r²SCAN + SOC run on Zr2Fe3Cu (space group P63/mmc) finished: MCA constant = 1.06 MJ/m³, magnetocrystalline anisotropy energy = 0.19 meV per magnetic atom
r²SCAN with HSE06 band edges run on lithium orthoniobate (space group #13), vacant Nb site, defect formation energy minimized over growth conditions finished: E_form at the VBM (q = 0) = 5.04 eV, E_form at the VBM (q = -1) = 7.11 eV, E_form at the VBM (q = -2) = 9.52 eV
r²SCAN+rVV10 run on Ba2InAlTe5 (space group #36) finished: 1D u_rms(Ba) at 298 K = 0.122 Å, 1D u_rms(In) at 298 K = 0.132 Å, 1D u_rms(Al) at 298 K = 0.118 Å, 1D u_rms(Te) at 298 K = 0.123 Å
r²SCAN with HSE06 band edges run on PbTi3O7 (space group P21/m), interstitial Pb (remark: further charges may be stable) finished: transition level (4+/2+) above E_v = 1.08 eV, transition level (4+/2+) below E_c = 2.23 eV
DFT-r2SCAN run on Mg3PtBi (space group #11) finished: Pt-site V_zz = 23.8 ×10²¹ V/m², asymmetry parameter η of the Pt EFG tensor = 0.35
r²SCAN + SOC run on CrFe2Rh3 (space group #65) finished: MCA constant = 0.30 MJ/m³, magnetocrystalline anisotropy energy = 0.050 meV per magnetic atom, magnetic anisotropy field H_K = 0.57 T, magnetic hardness parameter √(K/(μ₀M_s²)) = 0.47, upper limit of the energy product = 330 kJ/m³
r²SCAN with HSE06 band edges run on PbAs2O6 (space group #162), vacant Pb site finished: emission FWHM at 300 K for electron capture in charge state -1 = 0.73 eV
DFT-r2SCAN run on RhPtAuIn (space group #47) finished: Au quadrupolar coupling constant C_Q (absolute value) = 133 MHz, Au NQR frequency ν_NQR (highest line) = 66.4 MHz
r²SCAN+rVV10 run on hexagonal MoS2(0001)/orthorhombic Si2N2O(100) junction finished: minimum interfacial distance = 3.00 Å, interfacial dipole = 0.04 eV
DFT-r2SCAN run on Ti5WMn6 (space group #65) finished: hull distance = 23 meV per atom
DFT-r2SCAN run on Fr3OsF7 (space group #127) finished: Os-site V_zz = 46.5 ×10²¹ V/m², asymmetry parameter η of the Os EFG tensor = 0.10, Os quadrupolar coupling constant C_Q (absolute value) = 966 MHz, Os NQR frequency ν_NQR (highest line) = 484 MHz
DFT-r2SCAN run on Ag2GaAlO4 (space group P-3m1) finished: α_a (300 K) = 9.8 ppm/K, α_b (300 K) = 9.8 ppm/K, linear thermal expansion coefficient along the c axis at 300 K = 4.7 ppm/K
HSE06 + SOC run on copper palladium nitride (space group #221), mobile holes (h⁺) finished: Seebeck coefficient S at T = 600 K and doping concentration 1e+18 cm⁻³ = 5 μV K⁻¹, Seebeck coefficient S at T = 600 K and doping concentration 1e+19 cm⁻³ = 9 μV K⁻¹, Seebeck coefficient S at T = 600 K and doping concentration 1e+20 cm⁻³ = 43 μV K⁻¹, Seebeck coefficient S at T = 600 K and doping concentration 1e+21 cm⁻³ = 36 μV K⁻¹
DFT-r2SCAN run on CsZn2(BO3)Cl2 (space group #155), calculated at 300 K finished: κ_L along a in a single 100 nm grain = 1.0 W m-1 K-1, κ_L ∥ b (within one 100 nm grain) = 1.0 W m-1 K-1, phonon thermal conductivity in the c direction inside one 100 nm grain = 0.57 W m-1 K-1
r²SCAN+rVV10 run on Ba3Bi2F (space group #63) finished: elastic anisotropy (universal index) = 0.36
DFT-r2SCAN run on Ba2Ag2Ga (space group #12) finished: volume = 32.5 Å³ per atom